First-principles data

SrHg<sub>3</sub> in P6<sub>3</sub>/mmc
functional: r2SCAN meta-GGA
temperature coefficient of resistivity at 300 K: 0.34 % per K
resistivity ρ at T = 77 K: 9.8 μΩ-cm
ρ<sub>wire</sub> (8 nm, 300 K, best of three axes): 41 μΩ-cm
300 K current-weighted mean free path of conduction electrons: 3.7 nm
transport relaxation time τ<sub>tr</sub> (Drude model, 300 K): 4.3 fs
electronic thermal conductivity LσT at 300 K (Wiedemann–Franz): 18 W/(m K)

SmPdZn in P-62m
functional: r2SCAN meta-GGA
temperature coefficient of resistivity at 300 K: 0.34 % per K
resistivity ρ at T = 77 K: 11 μΩ-cm
ρ<sub>wire</sub> (8 nm, 300 K, best of three axes): 46 μΩ-cm
300 K current-weighted mean free path of conduction electrons: 3.3 nm
transport relaxation time τ<sub>tr</sub> (Drude model, 300 K): 6.3 fs
electronic thermal conductivity LσT at 300 K (Wiedemann–Franz): 13 W/(m K)